Calculated properties

Q: What does harmonic transition-state theory on optB88-vdW//rev-vdW-DF2 give for the reaction Ru(CH3C(CH)CHC(CH2)CH3)* → Ru* + CH3C(CH)CHC(CH2)CH3* on Ru(0001) (remark: the same calculation in rev-vdW-DF2 missed its lab check on barriers)?
A: The log10 of the forward rate constant in s⁻¹ (200 °C) is 6.9, the log10 of the forward rate constant in s⁻¹ (300 °C) is 7.8, the log10 of the forward rate constant in s⁻¹ (400 °C) is 8.5 and the log10 of the backward rate constant in s⁻¹ (300 °C, per site at unit coverages) is 5.5.

Task: estimate the harmonic transition-state theory on RPBE//rev-vdW-DF2 result for the reaction Mo(C6H6)2* → Mo(cyclo[CCHCHCHCHCH])(C6H6)* + H* on Mo(110).
Answer: log10 of the forward rate constant in s⁻¹ (200 °C) 7.2, log10 of the forward rate constant in s⁻¹ (300 °C) 8.3, log10 of the forward rate constant in s⁻¹ (400 °C) 9.0, log10 of the backward rate constant in s⁻¹ (300 °C, per site at unit coverages) -14.4 and log10 of the reaction probability per collision from the gas (300 °C) -6.2